DFT results

When the (010) surface of Y2RhSn (space group P21/m) (7.7 Å film) is calculated with r2SCAN+SOC, the density of states within about 0.2 eV of the Fermi level is 0.661 states/eV per atom.
We ran r2SCAN meta-GGA on Zr3TiN (space group C2/m) and found that its mean distance from Ti to its 2 nearest neighbours is 2.064 Å.
When a (11-20) slab of barium palladium germanide (BaPd2Ge) (space group #194) (10.9 Å slab) is calculated with BLYP (remark: doubtful), the density of states within about 0.2 eV of the Fermi level is 0.651 states/eV per atom.
We ran DFT (PBEsol) on a (0001) slab of lanthanum selenide (La2Se3) (space group #167) (9.8 Å slab) and found that its surface energy is 0.26 J/m².